First-principles data

crystal	symmetry	functional	result
Cu2CoSe3	P321	PET-MAD, harmonic, on a structure that the potential relaxed and DFT didn't	frequency of the softest zone-centre optic mode with a machine-learning interatomic potential (negative when imaginary) -34 1/cm; maximum phonon frequency at Γ from a machine-learned interatomic potential (no NAC) 297 1/cm; minimum phonon frequency over cell-doubling q-points with a machine-learned interatomic potential (negative values denote imaginary frequencies) -34 1/cm; largest imaginary phonon frequency from a machine-learning potential (given as negative, 0 if none) -34 1/cm; phonon ω_max (MLIP) 297 1/cm
WFeBa₃N₅	Pnma, No. 62	PET-OMat, harmonic, on a structure that the potential relaxed and DFT didn't	frequency of the softest zone-centre optic mode with a machine-learning interatomic potential (negative when imaginary) 22 1/cm; maximum phonon frequency at Γ from a machine-learned interatomic potential (no NAC) 877 1/cm; minimum phonon frequency over cell-doubling q-points with a machine-learned interatomic potential (negative values denote imaginary frequencies) 15 1/cm; largest imaginary phonon frequency from a machine-learning potential (given as negative, 0 if none) 0 1/cm; phonon ω_max (MLIP) 877 1/cm; ⟨ωph⟩ (ML potential) 288 1/cm
BiYSr₂Se₅	C2/m, No. 12	PET-MAD, harmonic, on a structure that the potential relaxed and DFT didn't	frequency of the softest zone-centre optic mode with a machine-learning interatomic potential (negative when imaginary) 43 1/cm; maximum phonon frequency at Γ from a machine-learned interatomic potential (no NAC) 187 1/cm; minimum phonon frequency over cell-doubling q-points with a machine-learned interatomic potential (negative values denote imaginary frequencies) 25 1/cm; largest imaginary phonon frequency from a machine-learning potential (given as negative, 0 if none) 0 1/cm; phonon ω_max (MLIP) 212 1/cm; ⟨ωph⟩ (ML potential) 116 1/cm
Zn3InSi	Amm2	PET-MAD, harmonic, on a structure that the potential relaxed and DFT didn't	frequency of the softest zone-centre optic mode with a machine-learning interatomic potential (negative when imaginary) -2 1/cm; maximum phonon frequency at Γ from a machine-learned interatomic potential (no NAC) 507 1/cm; minimum phonon frequency over cell-doubling q-points with a machine-learned interatomic potential (negative values denote imaginary frequencies) -21 1/cm; largest imaginary phonon frequency from a machine-learning potential (given as negative, 0 if none) -21 1/cm; phonon ω_max (MLIP) 507 1/cm